First-principles data

DFT-PBEsol run on Nb2B in R3m, rhombohedral finished: minimum optical phonon frequency ω_min at the Γ point (imaginary modes negative) = -93.06 cm⁻¹
hybrid DFT (HSE06) run on W3Fe in Fm-3m (remark: not the ground state) finished: calculated band gap Eg = 0.00 eV